reaction Ru(C2H5)Cp(CO)2* → Ru(C2H4)Cp(CO)2* + H* on Ru(0001) precovered with 3.8 NH per nm², 1.59 nm² cell by harmonic transition-state theory on r2SCAN+rVV10//rev-vdW-DF2 (remark: the same calculation in rev-vdW-DF2 missed its lab check on clean surfaces' barriers; may be too fast, as any rise to the separated fragments isn't counted) => log10 of the forward rate constant in s⁻¹ (200 °C) 4.8, log10 of the forward rate constant in s⁻¹ (300 °C) 6.2, log10 of the forward rate constant in s⁻¹ (400 °C) 7.3, log10 of the reaction probability per collision from the gas (300 °C, if the layer doesn't block it) 0.0
elementary step Si₂H₆* + * → SiH₃SiH₂* + H* on Mo₃Si(110) with Si termination by harmonic transition-state theory on rev-vdW-DF2 (remark: this method missed its lab check on barriers; an adsorbate has partly split; the barrier may be too low, as DFT didn't follow the whole path) => log10 of the forward rate constant in s⁻¹ (200 °C) 11.1, log10 of the forward rate constant in s⁻¹ (300 °C) 11.6, log10 of the forward rate constant in s⁻¹ (400 °C) 12.0, log10 of the backward rate constant in s⁻¹ (300 °C, per site at unit coverages) 8.3
elementary step AlH₂* + CuCl* → AlH₂Cl* + Cu* on Al-terminated θ-CuAl₂(001) by harmonic transition-state theory on r2SCAN+rVV10//rev-vdW-DF2 (remark: the same calculation in rev-vdW-DF2 missed its lab check on barriers; the saddle is only one stage's, and another may be higher; a lower minimum lies just before the saddle; DFT didn't follow the whole path) => log10 of the forward rate constant in s⁻¹ (200 °C, per site at unit coverages) 10.0, log10 of the forward rate constant in s⁻¹ (300 °C, per site at unit coverages) 10.5, log10 of the forward rate constant in s⁻¹ (400 °C, per site at unit coverages) 10.8
reaction Ir(cod)(Cp)* → Ir(cod)* + (Cp)* on Ir(211), cod: 1,5-cyclooctadiene by harmonic transition-state theory on RPBE//rev-vdW-DF2 (remark: the path may rise further; only an estimate, as no saddle converged) => log10 of the forward rate constant in s⁻¹ (200 °C) 13.0, log10 of the forward rate constant in s⁻¹ (300 °C) 13.1, log10 of the forward rate constant in s⁻¹ (400 °C) 13.1, log10 of the backward rate constant in s⁻¹ (300 °C, per site at unit coverages) -16.2, log10 of the reaction probability per collision from the gas (300 °C) -6.3
elementary step Ti(NH₂)Cl₄* → Ti(NH₂)Cl₃* + Cl* at the N/Ti-terminated (100) surface of TiN by harmonic transition-state theory on RPBE//rev-vdW-DF2 => log10 of the forward rate constant in s⁻¹ (200 °C) 5.6, log10 of the forward rate constant in s⁻¹ (300 °C) 6.9, log10 of the forward rate constant in s⁻¹ (400 °C) 7.8, log10 of the backward rate constant in s⁻¹ (300 °C, per site at unit coverages) 0.5
AlHBr₂(ads) → AlBr₂(ads) + H(ads) on the Mo(110) surface by harmonic transition-state theory on RPBE//rev-vdW-DF2 => log10 of the forward rate constant in s⁻¹ (200 °C) 12.7, log10 of the forward rate constant in s⁻¹ (300 °C) 12.8, log10 of the forward rate constant in s⁻¹ (400 °C) 12.9, log10 of the backward rate constant in s⁻¹ (300 °C, per site at unit coverages) 11.7, log10 of the reaction probability per collision from the gas (300 °C) 0.0
the reaction SiCl3N(CH3)2* → SiCl2N(CH3)2* + Cl* on Si-terminated MnP-type RhSi(011) (axes b < a < c) by harmonic transition-state theory on r2SCAN+rVV10//rev-vdW-DF2 (remark: the same calculation in rev-vdW-DF2 missed its lab check on barriers) => log10 of the forward rate constant in s⁻¹ (200 °C) 7.2, log10 of the forward rate constant in s⁻¹ (300 °C) 8.1, log10 of the forward rate constant in s⁻¹ (400 °C) 8.7, log10 of the backward rate constant in s⁻¹ (300 °C, per site at unit coverages) -6.7, log10 of the reaction probability per collision from the gas (300 °C) -0.7
I loss from TiI₄* to give TiI₃* and I* on Si-terminated C49-TiSi₂(021) (a axis shortest, b axis longest) by harmonic transition-state theory on r2SCAN+rVV10//rev-vdW-DF2 (remark: the same calculation in rev-vdW-DF2 missed its lab check on barriers; the surface itself rearranges; the saddle has no imaginary mode on a rigid slab; it probably has a faster way to split) => log10 of the forward rate constant in s⁻¹ (200 °C) 12.0, log10 of the forward rate constant in s⁻¹ (300 °C) 12.2, log10 of the forward rate constant in s⁻¹ (400 °C) 12.3
the reaction SiBrI3* → SiBrI2* + I* on Si-terminated TaSi2(10-12) by harmonic transition-state theory on RPBE//rev-vdW-DF2 (remark: the reactant is unbound in this method, so this means little) => log10 of the forward rate constant in s⁻¹ (200 °C) 11.2, log10 of the forward rate constant in s⁻¹ (300 °C) 11.4, log10 of the forward rate constant in s⁻¹ (400 °C) 11.6
reaction Rh(hfac)* + O* → Rh(CF3C(O)CC(CF3)O)* + OH* on Rh(211), hfac: hexafluoroacetylacetonate by harmonic transition-state theory on r2SCAN+rVV10//rev-vdW-DF2 (remark: the same calculation in rev-vdW-DF2 missed its lab check on barriers; the slab's lower magnetic state isn't used) => log10 of the forward rate constant in s⁻¹ (200 °C, per site at unit coverages) -7.5, log10 of the forward rate constant in s⁻¹ (300 °C, per site at unit coverages) -3.8, log10 of the forward rate constant in s⁻¹ (400 °C, per site at unit coverages) -1.3, log10 of the backward rate constant in s⁻¹ (300 °C, per site at unit coverages) -5.1
elementary step CH₃CH₂CH₂C* → CH₃CH₂CHC* + H* at the Co/Si-terminated (100) surface of CoSi by harmonic transition-state theory on RPBE//rev-vdW-DF2 => log10 of the forward rate constant in s⁻¹ (200 °C) 8.5, log10 of the forward rate constant in s⁻¹ (300 °C) 9.5, log10 of the forward rate constant in s⁻¹ (400 °C) 10.1, log10 of the backward rate constant in s⁻¹ (300 °C, per site at unit coverages) 10.1
dissociation step BN(a) → B(a) + N(a) on Ni₂Si(100) (δ phase, Ni termination, b < a < c) by harmonic transition-state theory on optB88-vdW//rev-vdW-DF2 (remark: the same calculation in rev-vdW-DF2 missed its lab check on barriers; the saddle has no imaginary mode on a rigid slab; the surface itself rearranges) => log10 of the forward rate constant in s⁻¹ (200 °C) -6.0, log10 of the forward rate constant in s⁻¹ (300 °C) -2.7, log10 of the forward rate constant in s⁻¹ (400 °C) -0.4, log10 of the backward rate constant in s⁻¹ (300 °C, per site at unit coverages) 7.9
elementary step CH₂CCHCC* → CHCCHCC* + H* at the Al/Ni-terminated (110) surface of NiAl by harmonic transition-state theory on RPBE//rev-vdW-DF2 => log10 of the forward rate constant in s⁻¹ (200 °C) 1.7, log10 of the forward rate constant in s⁻¹ (300 °C) 3.7, log10 of the forward rate constant in s⁻¹ (400 °C) 5.2, log10 of the backward rate constant in s⁻¹ (300 °C, per site at unit coverages) 7.8
splitting of surface-bound MoO(OH)Cl₂ into surface-bound MoO₂Cl₂ and one hydrogen adatom on the (001) face of beta-Mo₂N terminated by molybdenum and nitrogen by harmonic transition-state theory on rev-vdW-DF2 (remark: this method missed its lab check on barriers) => log10 of the forward rate constant in s⁻¹ (200 °C) 3.1, log10 of the forward rate constant in s⁻¹ (300 °C) 4.7, log10 of the forward rate constant in s⁻¹ (400 °C) 5.9, log10 of the backward rate constant in s⁻¹ (300 °C, per site at unit coverages) -1.9